DFT results

crystal, space group, case, functional, result
hexagonal Rb2PtH6, #186, Rb-site Ba (Ba_Rb), HSE, "defect's acceptor level by HSE06, above the valence-band top 5.41 eV"
cubic Sr2FeH6, #225, Sr-site La (La_Sr), HSE, "defect's acceptor level by HSE06, above the valence-band top 3.73 eV"
rhombohedral LiMgH3, #161, Li-site Ca (Ca_Li), HSE, "defect's acceptor level by HSE06, above the valence-band top 5.14 eV"
rhombohedral Hf6CCl12, #148, H interstitial (H_i), the study of a defect in HSE06 (on r2SCAN+rVV10's structures), "defect's acceptor level by HSE06, above the valence-band top 0.37 eV; defect's deepest level by HSE06, from the nearer band edge 0.37 eV"
HgAl2S4, Fd-3m, interstitial H, HSE, "defect's acceptor level by HSE06, above the valence-band top 2.37 eV"
Mg8Os3SiH18, Pm-3m, Li on Mg's site, the study of a defect in HSE06 (on r2SCAN's structures), "defect's acceptor level by HSE06, above the valence-band top 0.81 eV; defect's deepest level by HSE06, from the nearer band edge 0.81 eV"
tetragonal NaLi2TaSe4, #111, H interstitial (H_i), the study of a defect in HSE06 (on r2SCAN+rVV10's structures), "defect's acceptor level by HSE06, above the valence-band top 2.08 eV; defect's deepest level by HSE06, from the nearer band edge 1.34 eV; interstitial hydrogen's donor level below the conduction-band bottom, by HSE06 1.34 eV"